Crystal & Space group & Functional & Result \\
\hline
Sr$_4$BiNTe & Cmcm, #63 & r2SCAN+rVV10 & magnitude of e²qQ/h at the N site 0.987 MHz; highest N NQR frequency 0.750 MHz; electric field gradient V$_{zz}$ at Te -5.43 ×10²¹ V/m²; EFG asymmetry parameter η at the Te site 0.17 \\
strontium nickel silver nitride Sr$_2$NiAgN & P4/mmm, #123 & r²SCAN & magnitude of e²qQ/h at the Ni site 6.90 MHz; highest Ni NQR frequency 3.45 MHz; electric field gradient V$_{zz}$ at Ag -5.08 ×10²¹ V/m²; EFG asymmetry parameter η at the Ag site 0.00; electric field gradient V$_{zz}$ at N -1.43 ×10²¹ V/m²; EFG asymmetry parameter η at the N site 0.00 \\
LaCuAl$_3$ intermetallic & I$\bar{4}$m2, #119 & r²SCAN & magnitude of e²qQ/h at the Cu site 13.9 MHz; highest Cu NQR frequency 6.94 MHz \\
ZnGaAl$_3$ intermetallic & P2$_1$/m, #11 & r²SCAN & magnitude of e²qQ/h at the Ga site 8.49 MHz; highest Ga NQR frequency 4.25 MHz \\
ZnNiScO4 & C2/c & r2SCAN+U & magnitude of e²qQ/h at the Ni site 14.0 MHz; highest Ni NQR frequency 7.04 MHz; electric field gradient V$_{zz}$ at Sc -2.94 ×10²¹ V/m²; EFG asymmetry parameter η at the Sc site 0.15; magnitude of e²qQ/h at the Sc site 15.7 MHz; highest Sc NQR frequency 3.35 MHz \\
GeV4Te4S4 & F-43m & r²SCAN & magnitude of e²qQ/h at the V site 2.86 MHz; highest V NQR frequency 0.608 MHz; electric field gradient V$_{zz}$ at Te 45.9 ×10²¹ V/m²; EFG asymmetry parameter η at the Te site 0.02; electric field gradient V$_{zz}$ at S -3.46 ×10²¹ V/m²; EFG asymmetry parameter η at the S site 0.11 \\
Sc$_2$Ir$_4$GaAl intermetallic & P4/mmm, #123 & r²SCAN & magnitude of e²qQ/h at the Al site 0.164 MHz; highest Al NQR frequency 0.049 MHz \\
rubidium potassium copper antimonide Rb$_4$KCuSb$_2$ & R$\bar{3}$m, #166 & r2SCAN+rVV10 & magnitude of e²qQ/h at the Cu site 45.1 MHz; highest Cu NQR frequency 22.6 MHz; electric field gradient V$_{zz}$ at Sb 0.104 ×10²¹ V/m²; EFG asymmetry parameter η at the Sb site 0.00; magnitude of e²qQ/h at the Sb site 1.36 MHz; highest Sb NQR frequency 0.408 MHz \\
RbHgInI4 & C2/m & r2SCAN+rVV10 & magnitude of e²qQ/h at the In site 29.7 MHz; highest In NQR frequency 4.81 MHz \\
CsTl6Bi2 & P4/mmm & r2SCAN+rVV10 & magnitude of e²qQ/h at the Bi site 433 MHz; highest Bi NQR frequency 72.2 MHz \\
DMACuCl3 & C2/c, #15 & r2SCAN+rVV10 & magnitude of e²qQ/h at the Cu site 70.6 MHz; highest Cu NQR frequency 36.9 MHz \\
samarium ruthenium boride SmRu$_2$B$_2$ & Fddd, #70 & r²SCAN & magnitude of e²qQ/h at the B site 1.15 MHz; highest B NQR frequency 0.611 MHz \\